Calculated properties

Y4ZrRh6Ge6 [Im-3m] | r2SCAN | total magnetic moment per atom 0.11 μB per atom
K5NaHg3PbSn2 [Ama2], (102) surface | r2SCAN+rVV10 | specific surface energy 0.41 J m-2
NiPd4Se [Cmmm], double counting: fixed, bands: pbesol, kelvin: 600 | PBEsol+DMFT at 600 K with a fixed double counting | magnetic-ion character at the poorer band edge in DMFT, set to 0 if gapless or if a wide band determines the gap 0.00 %
VWC2 [P63/mmc] | r2SCAN | bulk modulus B 342 GPa
NbMoO2 [Pm] | r2SCAN | atomic volume 12.7 Å³ per atom
ScGa3O6 [Ia-3, #206] | r2SCAN | formation energy per atom -2.45 eV/atom
Co2NiIn7 [I4/mmm, #139] | r2SCAN | bulk modulus B 81 GPa
Nb12Mn3Fe [Fm-3] | r2SCAN | largest atomic magnetic moment 3.49 μ_B | μ_0M_s 0.34 T | magnitude of the spin polarisation of the Fermi-level density of states 4 % | energy of the lowest non-ferromagnetic order relative to the ferromagnetic state 25 meV per magnetic atom
CoAlO3 [P6_3/mmc, #194] | r2SCAN | atomic volume 8.9 Å³ per atom
CaNiIn2O5 [Pbam, #55] | r2SCAN+U (remark: the magnetic order is undecided) | total magnetic moment per atom 0.00 μB per atom
W4MnSi2 [P2_1, #4] | r2SCAN | formation energy per atom -0.10 eV/atom
CoPtGa2Te6 [P21/m] | r2SCAN | atomic volume 28.4 Å³ per atom
Sr15Ni5O24 [Pmmm, #47] | r2SCAN (remark: the magnetic order is undecided) | largest atomic magnetic moment 0.72 μ_B | μ_0M_s 0.05 T | magnitude of the spin polarisation of the Fermi-level density of states 58 % | energy of the lowest non-ferromagnetic order relative to the ferromagnetic state 0.0 meV per magnetic atom
Ag2Th2N2TeSe [P4/nmm, #129] | r2SCAN | rigidity modulus 41 GPa | tensile modulus 105 GPa
tau-MnAl [P4/mmm] | r2SCAN | largest atomic magnetic moment 3.16 μ_B | μ_0M_s 0.00 T | magnitude of the spin polarisation of the Fermi-level density of states 0.00 % | energy of the lowest non-ferromagnetic order relative to the ferromagnetic state -47.6 meV per magnetic atom [experiment: MnAl (phase not stated): saturation magnetisation = 0.704 T; MnAl (τ, P4/mmm): ordered moment = 1.94 μB (for Mn)]
MnCo2As [Cmcm, #63] | r2SCAN | largest atomic magnetic moment 3.81 μ_B | μ_0M_s 0.00 T | magnitude of the spin polarisation of the Fermi-level density of states 0.00 % | energy of the lowest non-ferromagnetic order relative to the ferromagnetic state -23 meV per magnetic atom
Y8MnFe4Sc2GaO24 [P2_1/c, #14] | r2SCAN | total magnetic moment per atom 0.10 μB per atom
Co2Si3 [Pcca, #54] | r2SCAN | formation energy per atom -0.19 eV/atom
Ti3Nb2Mn5 [Cmcm] | r2SCAN | total magnetic moment per atom 0.34 μB per atom
NaFe3O5 [F23, #196] | r2SCAN+U | atomic volume 14.1 Å³ per atom
Cu2MgO4 [Fd-3m, #227] | HSE06 | calculated min. direct gap 2.47 eV
V2SiO4 [Pnma, #62], double counting: following, bands: pbesol, kelvin: 600 | PBEsol+DMFT at 600 K | magnetic-ion character at the poorer band edge in DMFT, set to 0 if gapless or if a wide band determines the gap 0.00 %
SrCuO2 [P6/mmm, #191] | r2SCAN, by a search for non-collinear orders | net magnetic moment (non-collinear calculation) 0.00 μB per formula unit
Sc4CoRu7Sb4 [P-43m, #215] | r2SCAN | density ρ 9.37 g/cm³ | energy above the convex hull of competing phases 37 meV/atom | E_coh 5.30 eV/atom | total density of states (TDOS) at EF 0.14 per eV per atom